Calculated properties

- VMoWReSe8 (space group Pmm2, orthorhombic): r²SCAN+D3(BJ) ΔEf -0.6 eV/atom
- In3Ga3PSb5 (space group Pmm2): PET-OMAD-S (machine-learned potential) (remark: without LO-TO splitting) highest optical phonon frequency at Γ 209 cm⁻¹
- Fe2S3N (space group C2/m, monoclinic), C2/m ordering, 50% unlike pairs: BEEF-vdW calculated bandgap 0.0 eV
- CaGaAsO (space group P6_3mc, hexagonal): GGA-PBEsol lowest zone-center optical phonon frequency (negative if imaginary) 54.87 cm⁻¹, ε∞ (isotropic average) 7.958, n∞ (orientational average) 2.821
- Ta5WRu4 (space group P4/mmm): GGA-PBEsol ΔEf -0.3 eV/atom
- C6H2F4O2 (space group P21/c), at 2 GPa: r²SCAN+D3(BJ) (remark: doubtful) hole effective mass (harmonic mean over directions) 6.097 m₀
- RuNb3C2N2 (space group P3m1, trigonal): BEEF-vdW DOS within ~0.2 eV of EF 0.470 states/eV per atom
- SnGe3Se3Te (space group Amm2, orthorhombic): SevenNet-l3i5 (machine-learned potential) (remark: without LO-TO splitting) highest optical phonon frequency at Γ 178 cm⁻¹